Simulation summary

formula; symmetry; case; method; result
zinc-blende InP; F-43m; -; DFT (r2SCAN); on-site force constant of In (in any direction) 9.1 eV/Å²
bixbyite In2O3; Ia-3, #206; indium site of C2 point symmetry; hybrid DFT (HSE06); "on-site force constant of In (softest direction) 12.9 eV/Å²; on-site force constant of In (intermediate direction) 16.7 eV/Å²; on-site force constant of In (stiffest direction) 19.6 eV/Å²"